DFT results

ordered Zr$_{0.625}$Ti$_{0.375}$N (P2/m, no. 10), neutral H in an interstitial position (H$_\text{i}$), 32-atom host supercell by r2SCAN+D3(BJ)-ATM → density of states within about 0.4 eV of the Fermi level 0.360 states/eV per atom
Ta$_4$SnC$_2$As (P$\bar{6}$m2, no. 187) by r²SCAN → density of states within about 0.4 eV of the Fermi level 0.373 states/eV per atom